DFT results

Pd₂SeSn₂Te₇ (space group #1) by GGA-PBEsol => avg. distance from Te to its 2 NNs 2.751 angstrom
PdSnTe₄ (space group #14) by GGA-PBEsol => avg. distance from Te to its 2 NNs 2.761 angstrom
Ga₂SSb₂Te₅ (space group #8) by r2SCAN+D3(BJ) => avg. distance from Te to its 2 NNs 2.823 angstrom